* Cd on Ge(110): r2SCAN meta-GGA specific interface energy γ_i 0.637 J m⁻²
* Cu2ZnSnSe4(100) with a TbMg(100) overlayer: r²SCAN+rVV10 shortest distance across the interface 2.63 Å, interface dipole Δ -1.91 eV
* a-Al0.8Sc0.2O0.91N0.39/GaN interface: r²SCAN with hybrid band edges (remark: a learned potential made the glass; this method failed a lab check: barrier for electrons) E_c(Al0.8Sc0.2O0.91N0.39) - E_c(GaN) 1.61 eV
* Pm-3m ThTe(110) on P63mc InN(10-10): r²SCAN+rVV10 with HSE06 band edges (remark: this method failed a lab check: a barrier's change between two metals on one substrate) electron barrier height -1.05 eV, hole barrier height 1.73 eV
* TiNbS4 in bilayer form: r²SCAN+rVV10 (remark: this method failed a lab check: work of separation) work of separation 0.347 J m⁻²
* Sr3As4(010) with a La2TiO5(100) overlayer, fit 2: r²SCAN+rVV10 work of separation 0.967 J m⁻², shortest distance across the interface 2.36 Å, interface dipole Δ 0.138 eV
* 2D heterostructure CaFI/WSe2: r²SCAN+rVV10 areal binding energy 12.7 meV/Å^2, interlayer distance 3.70 Å, interface dipole Δ -0.0512 eV
* KHoS2(0001)/GaAs(111)A heterojunction, fit 3: r²SCAN+rVV10 with HSE06 band edges (remark: 4f levels left out) E_v(KHoS2) - E_v(GaAs) 0.607 eV, E_c(KHoS2) - E_c(GaAs) 2.48 eV
* SrS(100)/SrSe(100) heterojunction: r²SCAN+rVV10 with HSE06 band edges E_v(SrS) - E_v(SrSe) -0.781 eV, E_c(SrS) - E_c(SrSe) -0.304 eV
* HoMg(100) on top of Y3GaO6(110): r²SCAN+rVV10 with HSE06 band edges (remark: this method failed a lab check: a barrier's change between two metals on one substrate; 4f levels left out) electron barrier height 1.19 eV, hole barrier height 4.25 eV
* HfZr5C5 in C2/m: r2SCAN meta-GGA mean atomic volume 14 Å3/atom
* Tl(0001)/rock salt-type BaO(001): r²SCAN+rVV10 (remark: this method failed a lab check: a work of adhesion's change between two substrates) work of separation 0.550 J m⁻², metal–substrate work of adhesion W_a (not exceeding 2σ_metal) 0.554 J m⁻², equilibrium wetting angle θ_eq 79.5 degrees
* CaMg2Bi2(10-11)/AgInTe2(001) heterojunction: r²SCAN+rVV10 with HSE06 band edges E_v(CaMg2Bi2) - E_v(AgInTe2) 0.768 eV, E_c(CaMg2Bi2) - E_c(AgInTe2) 0.541 eV
* GaAs(111)B/rhombohedral Al2O3(0001) heterojunction: r²SCAN+rVV10 with HSE06 band edges E_v(GaAs) - E_v(Al2O3) 3.10 eV, E_c(GaAs) - E_c(Al2O3) -3.79 eV; vs experimental value: the interface of GaAs with Al2O3: valence band offset 3.67 eV (GaAs's edge is the higher, film, HR-XPS core-level), conduction band offset 2.09 eV (Al2O3's edge is the higher, (100) face, ALD film on S-passivated n-GaAs, XPS and energy loss)
* hexagonal MoTe2(0001) with a Ba2PbO4(001) overlayer: r²SCAN+rVV10 work of separation 0.412 J m⁻², shortest distance across the interface 3.54 Å, interface dipole Δ -0.780 eV
* BaBiO3(10-1) with a TaB2(10-11) overlayer: r²SCAN+rVV10 (remark: this method failed a lab check: work of separation) work of separation 2.97 J m⁻²
* TiO2(101) [P42/mnm] with a NdAlO3(0001) overlayer: r²SCAN+rVV10 work of separation 2.12 J m⁻², shortest distance across the interface 1.86 Å, interface dipole Δ -0.607 eV
* cubic CdS(100)/BiOF(001) heterojunction: r²SCAN+rVV10 with HSE06 band edges E_v(CdS) - E_v(BiOF) 1.70 eV, E_c(CdS) - E_c(BiOF) -0.391 eV
* CdBeS2 in I-42d: HSE06 with spin-orbit coupling where it matters, at 300 K valence-band DOS effective mass m_d* from HSE06 0.90 m₀
* Fm-3m Au(111) on F-43m TbNiSb(110): r²SCAN+rVV10 (remark: this method failed a lab check: work of separation) work of separation 2.22 J m⁻²
* junction between AlSb0.625As0.375 and GaSb (substrate: InAs(001)): HSE06 with spin–orbit coupling E_c(GaSb) - E_c(AlSb0.625As0.375) -0.156 eV, E_v(AlSb0.625As0.375) - E_v(GaSb) -0.591 eV, computed E_g(AlSb0.625As0.375) 1.36 eV, computed E_g(GaSb) 0.610 eV
* Pm-3m KZnF3(100) on Pm-3m KMgF3(100): r²SCAN+rVV10 with HSE06 band edges E_v(KZnF3) - E_v(KMgF3) 1.34 eV, E_c(KZnF3) - E_c(KMgF3) -2.08 eV
* Au(111) with a BaPd(010) overlayer, fit 3: r²SCAN+rVV10 work of separation 1.56 J m⁻², shortest distance across the interface 2.85 Å, Φ(BaPd) − Φ(Au) -3.18 eV
* C2/c Y2MoO6(010) on Fm-3m CaF2(110), fit 2: r²SCAN+rVV10 with HSE06 band edges E_v(Y2MoO6) - E_v(CaF2) 2.99 eV, E_c(Y2MoO6) - E_c(CaF2) -3.17 eV
* PtSn2(111) with an In(110) overlayer: r²SCAN+rVV10 work of separation 1.07 J m⁻², shortest distance across the interface 2.88 Å, Φ(In) − Φ(PtSn2) -0.196 eV
* Immm V3B4(001) on R-3m Ba3As2O8(0001): r²SCAN+rVV10 shortest distance across the interface 2.22 Å, interface dipole Δ 4.35 eV
* trigonal Pr2O3(01-11) with a CaGeN2(110) overlayer, fit 2: r²SCAN+rVV10 work of separation 1.39 J m⁻², shortest distance across the interface 1.83 Å, interface dipole Δ 0.0754 eV
* Bi2S3(100) with a cubic BN(110) overlayer: r²SCAN+rVV10 work of separation 0.438 J m⁻², shortest distance across the interface 2.07 Å, interface dipole Δ 0.823 eV
* Li3P(0001) with a Ti3Al(0001) overlayer: r²SCAN+rVV10 shortest distance across the interface 2.47 Å, interface dipole Δ 2.61 eV
* P63/mmc MnBi(10-10) on Fm-3m RbI(110): r²SCAN+rVV10 (remark: this method failed a lab check: work of separation) work of separation 0.204 J m⁻²
* 2D heterostructure MoO3/SnS2: r²SCAN+rVV10 with HSE06 band edges (remark: this method failed a lab check: barrier for holes) E_v(SnS2) - E_v(MoO3) 2.27 eV
* Cd on AlAs(001): r2SCAN meta-GGA specific interface energy γ_i 0.650 J m⁻²